formula, space group, method, result
Al5 N3 O3, Pmm2, r²SCAN, average on-site harmonic force constant for aluminum 390 N/m; average on-site harmonic force constant for oxygen 299 N/m; average on-site harmonic force constant for nitrogen 356 N/m
sodium tetrahydroxyborate (NaB(OH)4), P21/c, r2SCAN+rVV10, average on-site harmonic force constant for sodium 68 N/m; average on-site harmonic force constant for hydrogen 266 N/m; average on-site harmonic force constant for boron 545 N/m; average on-site harmonic force constant for oxygen 468 N/m
LiTi3S6, P-3m1, r2SCAN+rVV10, average on-site harmonic force constant for lithium 34 N/m; average on-site harmonic force constant for titanium 137 N/m; average on-site harmonic force constant for sulfur 136 N/m
Ca3Ge3Mo2O12, Ia-3d, r2SCAN+U, average on-site harmonic force constant for calcium 119 N/m; average on-site harmonic force constant for germanium 565 N/m; average on-site harmonic force constant for molybdenum 388 N/m; average on-site harmonic force constant for oxygen 237 N/m